First-principles data

r²SCAN predicts that Ba2EuCu3O7 in Pmmm has a states at the Fermi level of 0.23 per eV per atom.

r2SCAN+rVV10 gives Yb2MgSe4 spinel a states at the Fermi level of 0.32 per eV per atom.

r²SCAN gives nickel tin telluride (Ni3SnTe5) in No. 10 a states at the Fermi level of 0.55 per eV per atom.

r²SCAN gives lanthanum cobalt germanide (La2CoGe3) in No. 69 a states at the Fermi level of 0.21 per eV per atom.

r²SCAN gives ZrIn5 in Cm a states at the Fermi level of 0.48 per eV per atom.

r²SCAN gives In3Ga12Sn in P4/mmm a states at the Fermi level of 0.40 per eV per atom.

r²SCAN gives Mg3RhIr2Ga3 intermetallic in No. 189 a states at the Fermi level of 0.37 per eV per atom.

r²SCAN predicts that Ti4VAl3 intermetallic in No. 51 has a states at the Fermi level of 0.50 per eV per atom.